Crystal & Symmetry & System & Theory & Result \\
\hline
orthorhombic CaTi$_{2}$SnO$_{6}$ & Pmc2$_{1}$ & - & DFT-r2SCAN & density 4.87 g/cm³; energy above competing phases 72 meV/atom; cohesive energy 6.11 eV/atom \\
monoclinic Hf$_{8}$Te$_{7}$Se$_{32}$S & C2/m & - & vdW-DF-cx & density 6.57 g/cm³; energy above competing phases 79 meV/atom \\
monoclinic BiSbTe$_{3}$ & P2/m & - & r²SCAN+rVV10 & formation energy -0.20 eV/atom \\
orthorhombic Mg$_{2}$TeO$_{5}$ & Cmcm & - & DFT-r2SCAN & shear modulus 67 GPa; Young's modulus 172 GPa \\
monoclinic TiNb$_{6}$Mo$_{3}$ & P2$_{1}$/m & - & DFT-r2SCAN & formation energy -0.07 eV/atom \\
hexagonal BiInO$_{2}$ & P6$_{3}$/mmc & (10$\bar{1}$0)-oriented surface & r²SCAN+rVV10 & surface energy 0.90 J/m2 \\
SrNi2As2 & I4/mmm & - & r²SCAN+rVV10 & bulk modulus 62 GPa \\
tetragonal TlCu$_{15}$Zn$_{8}$Ge$_{8}$S$_{32}$ & P$\bar{4}$ & - & r²SCANh & formation energy -0.57 eV/atom \\